First-principles data

ωB97M-V//ωB97X-D3(BJ) gives the gas-phase oxidative addition Ru(CH3)Cp(CO) + H2O → RuH(CH3)Cp(OH)(CO) an Eckart tunneling coefficient of the highest-lying transition state at 100 °C of 1.9, an Eckart tunneling coefficient of the highest-lying transition state at 200 °C of 1.5, an Eckart tunneling coefficient of the highest-lying transition state at 300 °C of 1.3 and an Eckart tunneling coefficient of the highest-lying transition state at 400 °C of 1.2.

ωB97M-V//ωB97X-D3(BJ) predicts that the gas-phase ligand-exchange reaction BCl2CH3 + Al(CH3)3 → BCl(CH3)2 + Al(CH3)2Cl has an Eckart tunneling coefficient of the highest-lying transition state at 100 °C of 1, an Eckart tunneling coefficient of the highest-lying transition state at 200 °C of 1, an Eckart tunneling coefficient of the highest-lying transition state at 300 °C of 1 and an Eckart tunneling coefficient of the highest-lying transition state at 400 °C of 1.

ωB97M-V//ωB97X-D3(BJ) gives the gas-phase protolysis TaH2Cp2F + HF → TaHCp2F2 + H2 an Eckart tunneling coefficient of the highest-lying transition state at 100 °C of 1.3, an Eckart tunneling coefficient of the highest-lying transition state at 200 °C of 1.2, an Eckart tunneling coefficient of the highest-lying transition state at 300 °C of 1.1 and an Eckart tunneling coefficient of the highest-lying transition state at 400 °C of 1.1.

ωB97M-V//ωB97X-D3(BJ) gives the gas-phase protolysis SiH(CH3)3 + HBr → SiHBr(CH3)2 + CH4 an Eckart tunneling coefficient of the highest-lying transition state at 100 °C of 1.1, an Eckart tunneling coefficient of the highest-lying transition state at 200 °C of 1, an Eckart tunneling coefficient of the highest-lying transition state at 300 °C of 1 and an Eckart tunneling coefficient of the highest-lying transition state at 400 °C of 1.

ωB97M-V//ωB97X-D3(BJ) gives the gas-phase ligand exchange Pt(CH3)3Cp + GeH4 → PtH(CH3)2Cp + GeH3CH3 an Eckart tunneling coefficient of the highest-lying transition state at 100 °C of 1, an Eckart tunneling coefficient of the highest-lying transition state at 200 °C of 1, an Eckart tunneling coefficient of the highest-lying transition state at 300 °C of 1 and an Eckart tunneling coefficient of the highest-lying transition state at 400 °C of 1.

ωB97M-V//ωB97X-D3(BJ) predicts that the gas-phase ligand-exchange reaction TaH2(CH3O)3 + AlH3 → TaH3(CH3O)2 + AlH2(CH3O) has an Eckart tunneling coefficient of the highest-lying transition state at 100 °C of 1, an Eckart tunneling coefficient of the highest-lying transition state at 200 °C of 1, an Eckart tunneling coefficient of the highest-lying transition state at 300 °C of 1 and an Eckart tunneling coefficient of the highest-lying transition state at 400 °C of 1.

ωB97M-V//ωB97X-D3(BJ) predicts that the gas-phase ligand exchange Ru(EtCp)(dmpd) + AlCl3 → Ru(EtCp)Cl + Al(dmpd)Cl2 (dmpd: 2,4-dimethylpentadienyl) has an Eckart tunneling coefficient of the highest-lying transition state at 100 °C of 1, an Eckart tunneling coefficient of the highest-lying transition state at 200 °C of 1, an Eckart tunneling coefficient of the highest-lying transition state at 300 °C of 1 and an Eckart tunneling coefficient of the highest-lying transition state at 400 °C of 1.

ωB97M-V//ωB97X-D3(BJ) gives the gas-phase ligand exchange MoHCp(CO)3 + AlCl3 → MoHCl(CO)3 + AlCpCl2 an Eckart tunneling coefficient of the highest-lying transition state at 100 °C of 1, an Eckart tunneling coefficient of the highest-lying transition state at 200 °C of 1, an Eckart tunneling coefficient of the highest-lying transition state at 300 °C of 1 and an Eckart tunneling coefficient of the highest-lying transition state at 400 °C of 1.

ωB97M-V//ωB97X-D3(BJ) gives the gas-phase reaction SiHCl2NH2 + NH3 → SiHCl(NH2)2 + HCl an Eckart tunneling coefficient of the highest-lying transition state at 100 °C of 1, an Eckart tunneling coefficient of the highest-lying transition state at 200 °C of 1, an Eckart tunneling coefficient of the highest-lying transition state at 300 °C of 1 and an Eckart tunneling coefficient of the highest-lying transition state at 400 °C of 1.

ωB97M-V//ωB97X-D3(BJ) gives the gas-phase ligand-exchange reaction InF3 + SiH2Cl2 → InHF2 + SiHCl2F an Eckart tunneling coefficient of the highest-lying transition state at 100 °C of 1, an Eckart tunneling coefficient of the highest-lying transition state at 200 °C of 1, an Eckart tunneling coefficient of the highest-lying transition state at 300 °C of 1 and an Eckart tunneling coefficient of the highest-lying transition state at 400 °C of 1.

ωB97M-V//ωB97X-D3(BJ) gives the gas-phase reaction Hf(MeCp)2(CH3)2 + Si(O)(OSiH3)2 → Hf(OSi(OSiH3)2(cyclo[C(CH3)CHCHCHCH]))(MeCp)(CH3)2 (second reactant: a molecular model of a silanone, which is an Si=O; surface modeled: silica) an Eckart tunneling coefficient of the highest-lying transition state at 100 °C of 1, an Eckart tunneling coefficient of the highest-lying transition state at 200 °C of 1, an Eckart tunneling coefficient of the highest-lying transition state at 300 °C of 1 and an Eckart tunneling coefficient of the highest-lying transition state at 400 °C of 1.

ωB97M-V//ωB97X-D3(BJ) predicts that the gas-phase insertion SiH(CH3)3 + GeH2 → CH3Si(CH3)2GeH3 has an Eckart tunneling coefficient of the highest-lying transition state at 100 °C of 1, an Eckart tunneling coefficient of the highest-lying transition state at 200 °C of 1, an Eckart tunneling coefficient of the highest-lying transition state at 300 °C of 1 and an Eckart tunneling coefficient of the highest-lying transition state at 400 °C of 1.